{"formula": "substitutional tin on an zirconium site in a-Ni50Zr50", "case": "mean over sites", "xc": "PBEsol on r2SCAN geometries", "remark": "the same calculation in r2SCAN missed its lab check; a learned potential made the glass; only 2 sites gave a value; sites were chosen for an easy hop of the host's atom", "vacancy-mechanism activation energy referenced to Zr self-diffusion, ΔEm − Eb with Eb positive for attraction [eV]": 0.08}